Calculated properties

r2SCAN meta-GGA run on (0001)-oriented Hf₄TlGaPbN₂ surface (P3m1) finished: surface energy γ = 0.33 J m-2
r2SCAN+U run on (100)-oriented Co₂O₃ surface (C2/m) finished: surface energy γ = 1.05 J m-2
r2SCAN meta-GGA run on (112)-oriented ordered MgSe₀.₅S₀.₅ surface (P-4m2) finished: surface energy γ = 0.59 J m-2
r2SCAN meta-GGA run on (11-20)-oriented Ba₂₄Ir(BO₃)₈P₇ surface (P3m1) (remark: perhaps lowered by a distortion) finished: surface energy γ = 1.00 J m-2